With r2SCAN meta-GGA, we obtain for Ni2Se3 (P21/m) (on the lattice of Ti2Se3) a mean nearest-neighbor separation of 2.422 Å and an average of the 6 shortest interatomic distances from the Ni site of 2.504 Å.

Calculations on orthorhombic Ba₃GeAlSn₂ (Imm2, #44) (under uniaxial strain of -4.5% in the [100] direction, other dimensions fixed) with r2SCAN meta-GGA yield a mean nearest-neighbor separation of 3.002 Å, a d_min(Al–first shell) of 2.488 Å and a d_max from Al to its first coordination shell of 2.662 Å.

Calculations on CaSbO3 (R-3) (on the lattice of CaBiO3) with r2SCAN meta-GGA yield a mean nearest-neighbor separation of 2.156 Å and an average of the 6 shortest interatomic distances from the Sb site of 2.206 Å.

With r2SCAN meta-GGA, we obtain for tetragonal CrMoO₆ (P4/mmm, #123) (at the lattice parameters of WMoO₆) a mean nearest-neighbor separation of 1.894 Å and an average of the 6 shortest interatomic distances from the Cr site of 1.894 Å.

With r2SCAN meta-GGA, we obtain for rhombohedral Li₂TaBiO₆ (R3, #146) ([0001]–[112̄0] shear strain: +4.5%) a mean nearest-neighbor separation of 1.967 Å, a d_min(Ta–first shell) of 1.938 Å and a d_max from Ta to its first coordination shell of 2.063 Å.

With r2SCAN meta-GGA, we obtain for Hf4TiAl3 (Fmmm) (+4.5% biaxial strain in the (001) plane, other dimensions held) a mean nearest-neighbor separation of 3.024 Å, a d_min(Ti–first shell) of 3.031 Å and a d_max from Ti to its first coordination shell of 3.217 Å.

Calculations on InAgSe2 (P-421m) (on the lattice of YAgSe2) with GGA-PBEsol yield a mean nearest-neighbor separation of 2.676 Å and an average of the 6 shortest interatomic distances from the In site of 2.827 Å.

With r2SCAN+rVV10, we obtain for monoclinic TiMnTe₄ (C2/m, #12) (+1.6% biaxial strain parallel to (100), zero out-of-plane strain) a mean nearest-neighbor separation of 2.750 Å, a d_min(Mn–first shell) of 2.741 Å and a d_max from Mn to its first coordination shell of 2.761 Å.

Calculations on orthorhombic BaNi₂Zn₃ (Cmcm, #63) ([001]–[010] shear strain: +3.38%) with r2SCAN meta-GGA yield a mean nearest-neighbor separation of 2.572 Å, a d_min(Zn–first shell) of 2.429 Å and a d_max from Zn to its first coordination shell of 2.843 Å.

With GGA-PBEsol, we obtain for Hf2V3N5 (P-6m2) (on the lattice of Nb2V3N5) a mean nearest-neighbor separation of 2.083 Å and an average of the 6 shortest interatomic distances from the Hf site of 2.216 Å.

Calculations on monoclinic C₆FI₂N₃O₆ (C2, #5) (at the lattice parameters of C₆HI₂N₃O₆) with rVV10 yield a mean nearest-neighbor separation of 1.390 Å and an average distance from the F site to the atoms in its nearest-neighbour shell of 1.316 Å.

Calculations on Y2MnS4 (Fd-3m) (+3% uniaxial strain along [001], other dimensions held) with GGA-PBEsol yield a mean nearest-neighbor separation of 2.522 Å, a d_min(S–first shell) of 2.442 Å and a d_max from S to its first coordination shell of 2.744 Å.

Calculations on cubic HfCrRuAl (F4̄3m, #216) (tetrahedral spin order) with GGA-PBEsol yield a mean nearest-neighbor separation of 2.696 Å.

Calculations on cubic KMgF₃ (Pm3̄m, #221) (at the lattice parameters of KCdF₃) with GGA-PBEsol yield a mean nearest-neighbor separation of 2.371 Å and an average of the 6 shortest interatomic distances from the Mg site of 2.190 Å.

Calculations on hexagonal CaLaScCu₆ (P6/mmm, #191) (at the lattice parameters of CaLaGdCu₆) with GGA-PBEsol yield a mean nearest-neighbor separation of 2.612 Å and an average of the 12 shortest interatomic distances from the Sc site of 3.013 Å.

With HSE06 hybrid DFT, we obtain for CsRbCdFeH6 (P3m1) (on the lattice of CsRbMgFeH6) a mean nearest-neighbor separation of 1.930 Å and an average of the 6 shortest interatomic distances from the Cd site of 2.093 Å.

With r2SCAN meta-GGA, we obtain for MoIr3 (P63/mmc) (+3% uniaxial strain along [1-100], other dimensions held) a mean nearest-neighbor separation of 2.722 Å, a d_min(Ir–first shell) of 2.721 Å and a d_max from Ir to its first coordination shell of 2.822 Å.

With r2SCAN meta-GGA, we obtain for orthorhombic Nb₂TiN₃ (Immm, #71) (+3% biaxial strain parallel to (100), zero out-of-plane strain) a mean nearest-neighbor separation of 2.185 Å, a d_min(Nb–first shell) of 2.244 Å and a d_max from Nb to its first coordination shell of 2.268 Å.

With r2SCAN meta-GGA, we obtain for monoclinic TaNiPt (C2/m, #12) (+3% biaxial strain parallel to (001), zero out-of-plane strain) a mean nearest-neighbor separation of 2.597 Å, a d_min(Ta–first shell) of 2.522 Å and a d_max from Ta to its first coordination shell of 2.906 Å.

With GGA-PBEsol, we obtain for hexagonal Fe₃Sn (P6₃/mmc, #194) (at the lattice parameters of Fe₃Ga) a mean nearest-neighbor separation of 2.429 Å and an average of the 12 shortest interatomic distances from the Sn site of 2.567 Å.

Calculations on cubic Cs₂IrF₆ (Fm3̄m, #225) (+3% biaxial strain parallel to (111), zero out-of-plane strain) with r2SCAN meta-GGA yield a mean nearest-neighbor separation of 2.243 Å, a d_min(Cs–first shell) of 3.232 Å and a d_max from Cs to its first coordination shell of 3.297 Å.

Calculations on tetragonal FePd₄Ni₄ (I4/mmm, #139) (+3% biaxial strain parallel to (110), zero out-of-plane strain) with r2SCAN meta-GGA yield a mean nearest-neighbor separation of 2.595 Å, a d_min(Ni–first shell) of 2.510 Å and a d_max from Ni to its first coordination shell of 2.796 Å.

With r2SCAN meta-GGA, we obtain for tetragonal Ag₄Hg₅Al (P4/mmm, #123) (at the lattice parameters of Ag₄Zn₅Al) a mean nearest-neighbor separation of 2.752 Å and an average of the 12 shortest interatomic distances from the Hg site of 2.805 Å.

Calculations on orthorhombic Mn₄Pt₂CuAg (C222, #21) (+3% biaxial strain parallel to (001), zero out-of-plane strain) with GGA-PBEsol yield a mean nearest-neighbor separation of 2.627 Å, a d_min(Ag–first shell) of 2.657 Å and a d_max from Ag to its first coordination shell of 2.783 Å.